Computed values

- orthorhombic Zr3TiN2(010) in Amm2, orthorhombic, 7.7 Å thick film: r2SCAN calculated band gap 0.00 eV
- orthorhombic LiC(010) in Immm, orthorhombic, 12.0 Å thick film: HSE06 calculated band gap 4.00 eV
- InAl5N6 in Cm: HSE06@PBE calculated band gap 3.88 eV
- monoclinic Zr2Nb3SiCN3 in Cm, monoclinic: LDA calculated band gap 0.00 eV